Computed values

We ran r²SCAN on F2N4NbSr5 (space group Amm2, #38) and found that its single-crystal elastic constant C44 is 18.0 GPa, its single-crystal elastic constant C55 is 25.5 GPa and its single-crystal elastic constant C66 is 30.6 GPa. When Bi2LaMg2 (space group P-3m1, #164) is calculated with r²SCAN+rVV10, the single-crystal elastic constant C11 is 71.4 GPa, the single-crystal elastic constant C12 is 30.0 GPa, the single-crystal elastic constant C13 is 38.7 GPa, the single-crystal elastic constant C33 is 70.3 GPa, the single-crystal elastic constant C44 is 30.0 GPa and the single-crystal elastic constant C14 is 9.5 GPa. When CrNb2Sb5Ti8 (space group I422, #97) is calculated with r²SCAN, the single-crystal elastic constant C11 is 239 GPa, the single-crystal elastic constant C12 is 91.6 GPa, the single-crystal elastic constant C13 is 63.1 GPa, the single-crystal elastic constant C33 is 204 GPa, the single-crystal elastic constant C44 is 46.4 GPa and the single-crystal elastic constant C66 is 80.0 GPa. We ran r²SCAN+rVV10 on Ca5LaTe6 (space group C2/m, #12) and found that its single-crystal elastic constant C46 is 13.0 GPa. When Mo7Nb3 (space group C2/m, #12) is calculated with r²SCAN, the single-crystal elastic constant C46 is 21.1 GPa. We ran r²SCAN+rVV10 on InSe3 (space group P1, #1) and found that its single-crystal elastic constant C11 is 65.4 GPa, its single-crystal elastic constant C12 is 7.1 GPa, its single-crystal elastic constant C13 is 9.9 GPa, its single-crystal elastic constant C22 is 33.3 GPa, its single-crystal elastic constant C23 is 7.3 GPa and its single-crystal elastic constant C33 is 44.7 GPa. When Au3FePd2 (space group P-1, #2) is calculated with r²SCAN, the single-crystal elastic constant C24 is 2.2 GPa, the single-crystal elastic constant C25 is 2.6 GPa, the single-crystal elastic constant C26 is -23.3 GPa, the single-crystal elastic constant C34 is -11.3 GPa, the single-crystal elastic constant C35 is -18.7 GPa and the single-crystal elastic constant C36 is 3.0 GPa. We ran r²SCAN on AlPd2Zn (space group P4/mmm, #123) and found that its single-crystal elastic constant C11 is 186 GPa, its single-crystal elastic constant C12 is 155 GPa, its single-crystal elastic constant C13 is 154 GPa, its single-crystal elastic constant C33 is 175 GPa, its single-crystal elastic constant C44 is 88.0 GPa and its single-crystal elastic constant C66 is 83.1 GPa. We ran r²SCAN on Au3Ba4Si20 (space group Pm-3n, #223) and found that its single-crystal elastic constant C11 is 140 GPa, its single-crystal elastic constant C12 is 58.1 GPa and its single-crystal elastic constant C44 is 47.1 GPa. We ran r²SCAN on AlCoGa2Ir2Ti3 (space group Amm2, #38) and found that its single-crystal elastic constant C44 is 78.9 GPa, its single-crystal elastic constant C55 is 93.7 GPa and its single-crystal elastic constant C66 is 90.7 GPa. When InSc2Zn2 (space group P4/mbm, #127) is calculated with r²SCAN, the single-crystal elastic constant C11 is 145 GPa, the single-crystal elastic constant C12 is 36.2 GPa, the single-crystal elastic constant C13 is 73.8 GPa, the single-crystal elastic constant C33 is 77.6 GPa, the single-crystal elastic constant C44 is 78.2 GPa and the single-crystal elastic constant C66 is 59.8 GPa. When Ba3BiAs4 (space group Immm) is calculated with r²SCAN+rVV10, the single-crystal elastic constant C44 is 29.6 GPa, the single-crystal elastic constant C55 is 12.9 GPa and the single-crystal elastic constant C66 is 21.5 GPa. When MnNiAs2 (space group Pmn21) is calculated with r²SCAN, the single-crystal elastic constant C44 is 51.1 GPa, the single-crystal elastic constant C55 is 32.8 GPa and the single-crystal elastic constant C66 is 63.8 GPa. When Ba3SrAu2 (space group C2/m) is calculated with r²SCAN+rVV10, the single-crystal elastic constant C11 is 20.1 GPa, the single-crystal elastic constant C12 is 10.5 GPa, the single-crystal elastic constant C13 is 9.4 GPa, the single-crystal elastic constant C22 is 24.7 GPa, the single-crystal elastic constant C23 is 8.6 GPa and the single-crystal elastic constant C33 is 22.7 GPa. When AlCoF6 (space group P-1, #2) is calculated with r²SCAN+U, the single-crystal elastic constant C45 is -6.4 GPa, the single-crystal elastic constant C46 is -4.6 GPa and the single-crystal elastic constant C56 is -30.0 GPa. When Ir5Zn (space group P4/mmm, #123) is calculated with r²SCAN, the single-crystal elastic constant C11 is 597 GPa, the single-crystal elastic constant C12 is 153 GPa, the single-crystal elastic constant C13 is 209 GPa, the single-crystal elastic constant C33 is 417 GPa, the single-crystal elastic constant C44 is 152 GPa and the single-crystal elastic constant C66 is 160 GPa.